First-principles data

DFT-PBEsol gives FeIr₂Rh₂ in Cm (remark: not the ground state) an energy of mixing from FeIr4 and FeRh4 in the I4/m structure of -14.44 meV/atom, a Poisson's ratio (Hill average) of 0.258, a longitudinal speed of sound in a polycrystal of 5.661 km/s, a transverse speed of sound in a polycrystal of 3.235 km/s and an elastic Debye temperature of 451.6 K.
DFT-PBEsol predicts that FeIrRh₃ in Cm (remark: not the ground state) has an energy of mixing from FeIr4 and FeRh4 in the I4/m structure of -10.99 meV/atom, a Poisson's ratio (Hill average) of 0.262, a longitudinal speed of sound in a polycrystal of 5.861 km/s, a transverse speed of sound in a polycrystal of 3.328 km/s and an elastic Debye temperature of 465.7 K.